According to r²SCAN with HSE06 band edges, an O-site vacancy in O6Sb2W (P-1) (site 2i at 0.31 0.12 0.44) (remark: further charges may be stable) has a zero phonon line (hole capture at charge 0) of 1.88 eV, a relaxation energy (hole capture at charge 0) of 1.06 eV, a mean phonon energy (hole capture at charge 0) of 37 meV, a classical barrier to nonradiative capture (hole capture at charge 0) of 0.16 eV, an emission peak if radiative (hole capture at charge 0) of 0.82 eV and an emission width at 300 K (hole capture at charge 0) of 0.59 eV.
According to HSE06, migration of the Ta interstitial in monoclinic HfO2 (5+ charge state) has a migration barrier (along [1 0 1]) of 2.35 eV.
At the r²SCAN with HSE06 band edges level, a substitutional Cu impurity at the Si site in sinoite (N2OSi2) (in the growth that favours it most) shows a formation energy with Fermi level in mid gap of 5.20 eV.
According to r²SCAN with HSE06 band edges, S on O's site in PdB2O4 (I-42d) (site 16e at 0.07 0.66 0.25) has an emission width at 300 K (electron capture at charge +1) of 0.42 eV.